Simulation summary

tetragonal TlAgI₂ (#140) was studied in HSE06, where its calculated bandgap energy equals 2.05 eV.
Within HSE06, rhombohedral Zr₄Ni₄Cu₃In₃Sn (#160) is found to have a formation energy from the elements of -0.45 eV per atom.
Within r2SCAN, Lu2Zr4O11 (Cm) is found to have a cell volume per atom of 12.0 Å3/atom.
Within r2SCAN with the gap of HSE06, with independent particles, cubic zirconium oxide sulfide is found to have a n_max at 532 nm of 2.71.
Within LDA, orthorhombic YGe₃ (#63) is found to have a cell volume per atom of 19.5 Å3/atom.
Within r2SCAN+U, triclinic Na₈SrCaFe₆(PO₄)₈ (#2) is found to have a net magnetic moment μ of 0.00 Bohr magnetons per atom.
Within r2SCAN, L12 Ni₃Ge (#221) is found to have a lowest principal value of ρ_e-ph at room temperature from r2SCAN with any correction for spin-orbit interaction of 37.79 μΩ-cm.
The (310) surface of La4Sn3 (I-43d) was studied in r2SCAN, where its surface energy per unit area equals 0.95 J m-2.